Computed values

L12 TiRh3, Cu_Rh, with 8.33% copper
functional: DFT-r2SCAN
electronic density of states near the Fermi level (within about 0.4 eV): 0.793 states/eV per atom

MgRu4FeGa2 [P4/mmm]
functional: AM05
remark: not the ground state
electronic density of states near the Fermi level (within about 0.4 eV): 0.877 states/eV per atom
spin polarization near the Fermi level: 5.20 %
maximum site-projected spin moment: 2.332 μ_B

La4Ga2Al [R-3m], Tl substituting for Ga, 1 in 8
functional: r2SCAN+rVV10
electronic density of states near the Fermi level (within about 0.4 eV): 0.863 states/eV per atom

Sc2Mn3Zn4 [Fmmm]
functional: DFT-HSE06
electronic density of states near the Fermi level (within about 0.4 eV): 0.417 states/eV per atom

ordered Hf0.25Zr0.75S0.25Te1.75 [P3m1]
functional: r2SCAN+D3(BJ)
electronic density of states near the Fermi level (within about 0.4 eV): 0.223 states/eV per atom

MAX-phase Ti2GaC, vanadium on the titanium site, 1/16 substitution
functional: HSEsol
electronic density of states near the Fermi level (within about 0.4 eV): 0.262 states/eV per atom

orthorhombic SrCuO2, La_Sr, 1/8 substitution
functional: DFT-PBEsol
electronic density of states near the Fermi level (within about 0.4 eV): 0.220 states/eV per atom

NaBaTa2O6 [Cmmm]
functional: vdW-DF3-opt1
electronic density of states near the Fermi level (within about 0.4 eV): 0.171 states/eV per atom

TiMo3N4 [P63/mmc], C substituting for N (next to 6 Mo), 12.5% C
functional: WC
electronic density of states near the Fermi level (within about 0.4 eV): 0.418 states/eV per atom

La2Cu6P3 [P31m]
functional: BEEF-vdW
electronic density of states near the Fermi level (within about 0.4 eV): 0.421 states/eV per atom

ordered V6MoSi0.5Ge0.5 [Fm-3]
functional: DFT (LDA)
electronic density of states near the Fermi level (within about 0.4 eV): 0.989 states/eV per atom

FeCo2 [R3m], Al_Co (16-fold site), 1/16 substitution
functional: DFT-r2SCAN
electronic density of states near the Fermi level (within about 0.4 eV): 0.771 states/eV per atom
spin polarization near the Fermi level: -64.36 %
net spin magnetization integrated over the cell: 49.48 μ_B
maximum site-projected spin moment: 3.130 μ_B

NbW3S3Se5 [Pm], neutral V_Se (site 1 of 5), 24-site supercell
functional: vdW-DF2
remark: doubtful: the average over energy may be far from the value at the Fermi level itself, and can even change the other way
electronic density of states near the Fermi level (within about 0.4 eV): 0.177 states/eV per atom

Y3ZrIr8 [Cm], neutral V_Ir (site 2 of 4), 36-site supercell
functional: DFT-PBEsol
remark: doubtful: the average over energy may be far from the value at the Fermi level itself, and can even change the other way
electronic density of states near the Fermi level (within about 0.4 eV): 0.746 states/eV per atom

Y2Pt9Ag [P4/mmm], neutral Pt_Y, 24-site supercell
functional: BEEF-vdW
electronic density of states near the Fermi level (within about 0.4 eV): 0.928 states/eV per atom

Cu3FeS4 [I-42m], Au substituting for Fe, 1 in 4
functional: DFT-r2SCAN
electronic density of states near the Fermi level (within about 0.4 eV): 0.610 states/eV per atom
spin polarization near the Fermi level: 22.47 %
net spin magnetization integrated over the cell: 9.902 μ_B
maximum site-projected spin moment: 3.409 μ_B

Ru4CoNi3Al8 [I4/mmm]
functional: DFT-PBEsol
electronic density of states near the Fermi level (within about 0.4 eV): 0.254 states/eV per atom
ΔH_mix relative to RuCoAl2 (P4/mmm) and RuNiAl2 (P4/mmm): -9.944 meV atom⁻¹

Zr2Ni3CuGa2 [P3m1], Pb_Ga (next to 3 Cu and 3 Ni), 1/8 substitution
functional: DFT-r2SCAN
electronic density of states near the Fermi level (within about 0.4 eV): 0.521 states/eV per atom

NiAs-type AlP [P63/mmc], As substituting for Al, 1 in 18
functional: DFT-r2SCAN
electronic density of states near the Fermi level (within about 0.4 eV): 0.139 states/eV per atom

LiMoOsAl [F-43m]
functional: r2SCAN+SOC
electronic density of states near the Fermi level (within about 0.4 eV): 0.187 states/eV per atom

La4PtSeS2 [P2/m]
functional: r2SCAN+SOC
electronic density of states near the Fermi level (within about 0.4 eV): 0.638 states/eV per atom

TiTa2C2 [C2/c], B substituting for C, 1 in 12
functional: HSE03
electronic density of states near the Fermi level (within about 0.4 eV): 0.408 states/eV per atom

Y2Cu6Al [P-3m1], Sc substituting for Y, 1 in 6
functional: r2SCAN+SOC
electronic density of states near the Fermi level (within about 0.4 eV): 0.470 states/eV per atom

Y4CBiSb [Cmcm]
functional: DFT-PBEsol
electronic density of states near the Fermi level (within about 0.4 eV): 0.695 states/eV per atom
ΔH_mix relative to Y4CSb2 (I4/mmm) and Y4CBi2 (I4/mmm): 2.199 meV atom⁻¹

CoPdPt3Ni4 [Fmm2]
functional: DFT-PBEsol
electronic density of states near the Fermi level (within about 0.4 eV): 1.383 states/eV per atom
spin polarization near the Fermi level: -53.16 %
maximum site-projected spin moment: 1.915 μ_B
ΔH_mix relative to CoPt4Ni4 (I4/mmm) and CoPd4Ni4 (I4/mmm): -4.104 meV atom⁻¹

Hf2TaS4Te2 [P3m1]
functional: OFR2
electronic density of states near the Fermi level (within about 0.4 eV): 0.374 states/eV per atom

LiFePb2O6 [C2/c]
functional: DFT-PBEsol
remark: not the ground state
electronic density of states near the Fermi level (within about 0.4 eV): 0.188 states/eV per atom
spin polarization near the Fermi level: 35.93 %
isotropic shear modulus μ (Hill approximation): 26.11 GPa
isotropic Young's modulus in the Voigt–Reuss–Hill (VRH) scheme: 71.75 GPa
maximum site-projected spin moment: 3.768 μ_B
Hill-averaged Poisson ratio: 0.374

VCoNi [Imm2]
functional: SG4
electronic density of states near the Fermi level (within about 0.4 eV): 1.369 states/eV per atom

RhPtAg [P4/nmm]
functional: r2SCAN+SOC
electronic density of states near the Fermi level (within about 0.4 eV): 0.900 states/eV per atom

Fe13Ir3 [P4/mmm]
functional: PBEsol+SOC
electronic density of states near the Fermi level (within about 0.4 eV): 0.820 states/eV per atom
maximum site-projected spin moment: 2.641 μ_B
maximum absolute local orbital moment: 0.097 μ_B

Nb4WGe3 [C2/c]
functional: DFT-HSE06
remark: doubtful: the average over energy may be far from the value at the Fermi level itself, and can even change the other way
electronic density of states near the Fermi level (within about 0.4 eV): 0.429 states/eV per atom

TiPt4Se10 [P-3m1], neutral V_Pt (site 1 of 2), 45-site supercell
functional: rVV10
electronic density of states near the Fermi level (within about 0.4 eV): 0.437 states/eV per atom